{"compound": "substitutional Pt on the Ti site in amorphous Ru50Ti50", "system": "mean value over the sites sampled", "method": "RPBE on r²SCAN geometries", "remark": "the same calculation in r2SCAN missed its lab check; a learned potential made the glass; only 1 site gave a value; sites were chosen for an easy hop of the host's atom", "difference in vacancy-mediated diffusion activation energy from Ti self-diffusion, taken as barrier difference less vacancy binding energy [eV]": 0.05}
{"compound": "Ru2Al3", "space_group": "I4/mmm", "system": "Br trapped at a vacancy of Ru", "method": "r²SCAN+rVV10 on rescaled r²SCAN geometries", "remark": "not checked against measurements; the small cell strains the interstitial, raising its energy", "log10 of the vacancy concentration per host atom required to trap 50% of the Br at 100 °C": -63.4, "log10 of the vacancy concentration per host atom required to trap 50% of the Br at 400 °C": -35.4, "log10 of the vacancy concentration per host atom required to trap 50% of the Br at 800 °C": -22.5}
{"compound": "WO3(001) (monoclinic phase, bare surface)", "system": "etch step SOCl2(g) → 2 Cl (each on 1 W) + SO (on 1 O) (SOCl2 breaking its S-Cl bond), lateral cell area of 1.08 nm²", "method": "transition-state theory on RPBE//r²SCAN+rVV10", "remark": "not checked against measurements", "base-10 logarithm of the forward rate per unoccupied site in s⁻¹, from the gas at 1 Torr, 25 °C": -22.8, "base-10 logarithm of the forward rate per unoccupied site in s⁻¹, from the gas at 1 Torr, 250 °C": -13.0, "base-10 logarithm of the forward rate per unoccupied site in s⁻¹, from the gas at 1 Torr, 600 °C": -7.6}
{"compound": "amorphous InGaZnO4 cooled from the melt at 3 K/ps", "system": "O atom (neighbours Ga at 1.95 Å (which has 4 O), In at 2.16 Å (5 O), In at 2.25 Å (5 O), In at 2.34 Å (6 O)), defect-free quenched configuration #7, spectral broadening 1 eV, measured ZnO peak used as the energy calibration standard", "method": "r²SCAN with half a core hole", "remark": "not checked against measurements; a learned potential made the glass", "X-ray absorption cross-section σ at O K-edge peak 1 of 2 [Mb]": 1.35, "X-ray absorption cross-section σ at the 2nd of 2 O K-edge peaks [Mb]": 0.86}
{"compound": "the reaction AlH(CH3)2* → AlH(CH3)* + CH3* on Al/Sc-terminated Al3Sc(111) precovered with 8.6 Cl per nm²", "system": "1.16 nm² cell", "method": "harmonic transition-state theory on rev-vdW-DF2", "remark": "this method missed its lab check on clean surfaces' barriers", "log10 k_fwd (s⁻¹) at 200 °C": -0.7, "log10 k_fwd (s⁻¹) at 300 °C": 1.5, "log10 k_fwd (s⁻¹) at 400 °C": 3.0}
{"compound": "clean (0001) surface of cobalt", "system": "surface Co atom (bonded to 9 Co, and to 2 C and Ru of the adsorbate; 0.1 Å above the adsorbate-free surface's top heavy atom) beside intact adsorbed (benzene)(1,3-cyclohexadiene)ruthenium, surface coverage 1.19 nm⁻²", "method": "r²SCAN ΔSCF on r²SCAN+rVV10 geometries", "remark": "its lab check passed, but had no case like this; partly dissociated, with a bond stretched by over 18%; about the mean of a spin-split line", "Co 2p3/2 chemical shift referenced to the substrate's own Co 2p3/2 line [eV]": 0.08, "initial-state contribution to the Co 2p3/2 core-level shift relative to the substrate peak [eV]": -0.11, "final-state relaxation term in BE(Co 2p3/2) − BE(substrate Co 2p3/2) [eV]": 0.19}
{"compound": "diamond cubic Si", "space_group": "Fd-3m", "system": "Ga on Si's site next to Se on Si's site, charge 0, spin 1/2, about C3v symmetry, nucleus: Si with 3 Si at 2.34 Å and 1 Se at 2.49 Å, with the most spin, mean of 3 alike", "method": "PBEsol on HSE06 geometries", "remark": "probably depends on the cell's size", "net spin within the atom's Voronoi cell [electrons]": 0.088}
{"compound": "the reaction CCO* → CO* + C* on Mo(321) precovered with 18.9 O per nm²", "system": "1.11 nm² cell", "method": "RPBE//rev-vdW-DF2", "remark": "not checked against measurements; the surface itself rearranges; the layer rearranges into a lower form than its reference; an adsorbed state may be short-lived; the layer rearranges into a higher form than its reference, and a lower one may exist; the layer has a lower arrangement that the search missed; may include a further rebuilding of the surface", "reaction energy for separately adsorbed reactants and products [eV]": -3.53}
{"compound": "amorphous AlN", "system": "reaction Al-N + CH3OH → Al-OCH3 + H-N of one molecule with one Al-N bond, at one 1.9 Å bond picked for a low transition state, with the attacked Al bonded to 4 N, and the leaving N to 5 Al at angles of 85°, 96°, 104° and 133° to the bond, with the molecule beside it, before it reacts", "method": "r²SCAN+rVV10", "remark": "a learned potential made the glass; other bonds change too", "partial charge of the attacked aluminum from Bader analysis [e]": 2.41, "net Bader charge on the departing N [e]": -2.36, "Bader effective charge of the O atom originating from the molecule [e]": -1.33, "Bader charge on the transferred H atom [e]": 0.56}
{"compound": "surface step AlH(CH3)2(ads) → AlH(CH3)(ads) + CH3(ads) on Al/Rh-terminated RhAl(110) with a preadsorbed F coverage of 11.9 nm⁻²", "system": "simulation cell of 1.01 nm² in the surface plane", "method": "optB88-vdW//rev-vdW-DF2", "remark": "the same calculation in rev-vdW-DF2 missed its lab check on clean surfaces' barriers; the surface itself rearranges; an adsorbed state may be short-lived; it may split as it lands; the layer has a lower arrangement that the search missed; may include a further rebuilding of the surface", "forward barrier E_a,fwd, referenced to the adsorbed reactant [eV]": 0.21}
{"compound": "α-cristobalite SiO2(101) surface with 4.9 single silanol groups per nm²", "system": "band of the rock of CH3 bonded to Si (mixed with the antisymmetric Si-C stretch of CH3 bonded to Si; the 2nd highest in wavenumber of 3 such; 2 modes per cell) at the reacting site before the step O-SiMe3* + Si2Cl6 → O-Si(SiCl3)Cl2* + SiMe3Cl (earlier: SiMe3(NMe2) binds at O-H and loses NMe2 as HNMe2; SiCl3 = trichlorosilyl), lateral cell size 1.6 nm²", "method": "r²SCAN+rVV10", "remark": "such values missed their lab check in r2SCAN+rVV10", "ω_harm (intensity-weighted mean) [1/cm]": 763, "harmonic freq. (deuterated, H → D) [1/cm]": 622}
{"compound": "Cl substituting for Si at the coincidence interface of tetragonal MoSi2(110) with two sheets of graphene", "system": "one solute atom per 0.71 nm², matched at 4:13 surface cells, rotated by 13.9°, graphene strained by 2.1% and 1.8%", "method": "r²SCAN+rVV10", "remark": "the same calculation in r2SCAN missed its lab check; an idealized interface, with no sites tried inside the graphene", "solute-induced change in the work of separation per solute atom in the Rice-Wang model, solute on the MoSi2 side after fracture (negative = embrittling) [eV]": -1.09, "solute-induced change in the work of separation per unit area, with the solute left on the MoSi2 fracture surface [J/m²]": -0.25}
{"compound": "cubic BN (F-43m) with Be on 1.56% of the B sites (1.3×10²¹ cm⁻³)", "system": "periodic array of neutral dopants, at the undoped r2SCAN lattice, no spin-orbit coupling", "method": "LAK on r²SCAN geometries", "remark": "not checked against measurements", "root-mean-square matrix element for hole scattering by dopants, multiplied by the cell volume, at wavevector transfer 0.75 Å⁻¹ and 0.30 eV from the band edge [eV Å³]": 13}
{"compound": "hydrogenated amorphous silicon carbide (SiC:H) with 42% H (modelled as Si40C44H60)", "system": "reaction Si-CH3 + HBr → Si-Br + CH4 of one molecule with one Si-CH3 bond, at one 1.87 Å bond picked for a low transition state, with the attacked Si bonded to 1 H and 3 C, and the leaving C to 3 H and 1 Si at angles of 107°, 112° and 114° to the bond", "method": "r²SCAN+rVV10", "remark": "this method missed its lab check on reaction energies; the glass is a bond-switching model", "G(products) − G(reactants) at 25 °C with the by-product in the gas phase and each gas at 1 bar [eV]": -1.13, "G(products) − G(reactants) at 400 °C with the by-product in the gas phase and each gas at 1 bar [eV]": -1.09, "G(products) − G(reactants) at 900 °C with the by-product in the gas phase and each gas at 1 bar [eV]": -1.01}
{"compound": "substitutional P on the Ti site in amorphous Ti47N33O20", "system": "mean value over the sites sampled", "method": "RPBE on r²SCAN geometries", "remark": "not checked against measurements; a learned potential made the glass", "formation energy of the substitutional atom, bulk P and Ti references [eV]": 3.25}
{"compound": "amorphous In-Ga mixed oxide with a molar In-to-Ga ratio of 2:1", "system": "O atom (bonded to 2 In and 1 Ga; 2.71 Å from the defect) at interstitial H (charge -1; as H on metal; nearest metals In at 1.8 Å, In at 2.0 Å, Ga at 2.4 Å, Ga at 3.3 Å and Ga at 3.6 Å)", "method": "r2SCAN", "remark": "such values missed their lab check; a learned potential made the glass; usually not the lowest form at this charge", "¹⁷O quadrupolar coupling constant C_Q [MHz]": 4.97, "asymmetry η_Q of the quadrupole coupling tensor": 0.40}
{"compound": "the aqueous cleavage of the Si-O bond of Si(OH)F2-OSi(OH)3 (a cluster model of SiO2) by water (helped by NH3)", "system": "3 further explicit waters, etchant at 1 mol/L, associative path", "method": "PBE0-D3(BJ)/SMD//B3LYP-D4", "remark": "this method missed its lab check", "ΔG_RC relative to isolated reactants (T = 25 °C) [kJ/mol]": -24.6, "activation free energy ΔG‡ from the isolated reactants to TS1 at 25 °C (H transfer with formation of the Si-O bond) [kJ/mol]": 7.8, "free energy of the adduct intermediate relative to the isolated reactants at 25 °C [kJ/mol]": -31.3, "ΔG_TS2 relative to the free reactants (Si-O breaking, T = 25 °C) [kJ/mol]": 21.6, "ΔG(separated reactants → product complex) at 25 °C [kJ/mol]": -13.0}
{"compound": "fluorinated anatase TiO2 (101) surface bearing 5.2 terminal F/nm² and 5.2 bridging F/nm², after 0.9 O/nm² were each substituted by 2 F", "system": "removal of one surface atom as TiF4(g), lateral cell area of 1.16 nm²", "method": "r²SCAN+rVV10", "remark": "not checked against measurements; a rebuilt layer, which a real surface needn't reach; an upper bound", "ΔE_rem (minimum over sites found, any ligands supplied by the surface) [eV]": 2.11}
{"compound": "cleavage of hydrogen from surface-bound CH3CH2CH3, with CH3CH2CH2 and H both staying adsorbed, on NiAl(100) terminated by aluminum", "method": "r²SCAN+rVV10//rev-vdW-DF2", "remark": "not checked against measurements", "reaction energy for separately adsorbed reactants and products [eV]": -0.68}
{"compound": "an O vacancy with added N near the interface of amorphous Al2O3 on β-Ga2O3(-201)", "system": "0.7 Å into the amorphous Al2O3 from interface 2", "method": "HISS", "remark": "one site in one model; a metastable level in HSE06; includes a wider rearrangement of the stack; an unsure charge correction; the same calculation in HSE06 missed its lab check", "defect transition energy (+5/+4) measured upward from the top of the β-Ga2O3 valence band [eV]": 2.42}
{"compound": "amorphous In-Zn mixed oxide with a molar In-to-Zn ratio of 1:2", "system": "O atom (neighbours Zn at 1.94 Å (which has 5 O), In at 2.10 Å (6 O), In at 2.14 Å (6 O), In at 2.28 Å (5 O)), defect-free, melt-quenched sample 5", "method": "LAK ΔSCF on r²SCAN geometries", "remark": "not checked against measurements; a learned potential made the glass", "ΔE_B(O 1s) with respect to the pristine-film O average [eV]": -0.22}
{"compound": "ordered Mg0.125Zn0.875Se", "space_group": "F-43m, cubic", "system": "Si_{Mg}, alloy with an ordered atomic arrangement", "method": "HSE06", "remark": "the host's gap may be too narrow", "transition level ε(0/2+) measured from the VBM [eV]": 1.88, "transition level ε(0/2+) measured down from the CBM [eV]": 0.61}
{"compound": "(111) face of bare nickel", "system": "ordered monolayer of the thiol C11H25NS (R-SH → RS* + ½ H2, R = 11-aminoundecyl), 4.81 × 10¹⁴ molecules/cm², 1 per cell", "method": "r²SCAN+rVV10 on rev-vdW-DF2 geometries", "remark": "this kind of calculation missed its lab check; such changes were mostly too negative", "Φ_coated − Φ_uncoated [eV]": -2.31}
{"compound": "Ga dangling bond (two Sb and one O neighbours) near the interface of Al2O3 on Ga-terminated GaSb(001)", "system": "0.2 Å into the GaSb from interface 1, the upper cation-terminated (001) face of GaSb against Al2O3, total charge 0, reaction: Ga• + HF → Ga-F + H", "method": "RPBE", "remark": "one path at one site in one model; the released atom ends up bonded, not free; an end point may not be fully relaxed; the path dips below its start; the path dips below its end; the reactants have a lower arrangement; the products have a lower arrangement; not checked against measurements", "energy of reaction (final minus initial state) [eV]": 0.21}
{"compound": "Si2N2O", "space_group": "Cmc21", "system": "Sb on Si's site, net spin 1 μB at charge -2 and 0 μB at charge -3, in a metastable form at charge -3", "method": "r2SCAN", "remark": "one charge is never the lowest (negative U); the same atoms are lower as another defect; such values missed their lab check", "Franck–Condon relaxation energy in charge state -2 after a vertical transition from charge state -3 [eV]": 1.22, "Huang–Rhys factor in charge state -2, starting from the geometry of charge state -3": 30, "1D effective phonon energy ħΩ, charge -2, -2/-3 CCD [meV]": 34, "Franck–Condon relaxation energy in charge state -3 after a vertical transition from charge state -2 [eV]": 1.29, "Huang–Rhys factor in charge state -3, starting from the geometry of charge state -2": 34, "1D effective phonon energy ħΩ, charge -3, -2/-3 CCD [meV]": 33}
{"compound": "Co_3 adsorbed on C54-phase TiSi2(001), clean surface", "system": "lowest-energy isomer located, incl. any surface reaction", "method": "r²SCAN+rVV10", "remark": "this method missed its lab check; may include a change of the surface itself; it reacts with the surface, and a lower structure may well be missing; the thin slab distorts; the surface is metastable, as it has a lower form; the reference is hcp Co, though this method puts fcc lower", "formation energy per atom with respect to bulk metal [eV]": -0.61}
{"compound": "Sb-segregated Cu(111)/Ru(0001) coincidence interface", "system": "solute on the most compressed Cu site, 1 solute per 0.72 nm², 13:12 surface-cell match, 16.1° rotation, Ru strained -2.7% and -2.7%", "method": "r2SCAN", "remark": "not checked against measurements; an idealized interface, with no sites tried inside the Ru", "segregation energy relative to a substitutional site in bulk Cu (negative = favorable segregation) [eV]": 0.08}
{"compound": "a-InGaZnO (In:Ga:Zn = 5:1:3)", "system": "O atom (bonded to 3 In at 2.08 to 2.10 Å), defect-free, melt-quenched sample 6", "method": "r2SCAN", "remark": "such values missed their lab check; a learned potential made the glass", "¹⁷O quadrupolar coupling constant C_Q [MHz]": 4.16, "asymmetry η_Q of the quadrupole coupling tensor": 0.46}
{"compound": "SiH2Cl2(ads) → SiHCl2(ads) + H(ads) on iPr-dad-precovered (0.6 nm⁻²) Ni/Si-terminated NiSi(111)", "system": "1.54 nm² cell, iPr-dad: 1,4-diisopropyl-1,4-diazabutadiene", "method": "RPBE//rev-vdW-DF2", "remark": "the clean surface's cell may differ in width; it binds differently on the clean surface", "change in transition-state energy from the clean surface, with both energies relative to the gas [eV]": 0.13}
{"compound": "c-In2O3", "system": "(Ga_{In} + Ga_{In}) complex, q = +1, S = 1/2, 6-fold and 6-fold coordinated In sites with mean O–In distances of 2.18 and 2.19 Å, approximate C1 symmetry", "method": "HSE06", "total net spin on gallium atoms [electrons]": -0.01, "total net spin on indium atoms [electrons]": -0.02, "total net spin on oxygen atoms [electrons]": 1.03}
{"compound": "amorphous Si44O66 cell representing SiOₓ at x = 1.5", "system": "one HF molecule, lowest-energy site in one cell, centered 2.74 Å from the nearest atom of the pristine glass, shortest contact H–O 1.75 Å", "method": "rev-vdW-DF2 on r²SCAN+rVV10 geometries", "remark": "not checked against measurements; the glass is a bond-switching model", "binding energy of the dissolved species in the host (free gas as zero, negative if bound) [eV]": -0.52}
{"compound": "RuO4* → RuO3* + O* over RuSi(110) in the CsCl structure type, Ru/Si-terminated, carrying 4.1 N(CH3)2/nm²", "system": "simulation cell of 0.97 nm² in the surface plane", "method": "rev-vdW-DF2", "remark": "this method missed its lab check on clean surfaces' barriers; the surface itself rearranges; the layer rearranges into a higher form than its reference, and a lower one may exist; an adsorbed state may be short-lived; only an estimate, as no saddle converged", "forward barrier E_a,fwd, referenced to the adsorbed reactant [eV]": 1.10}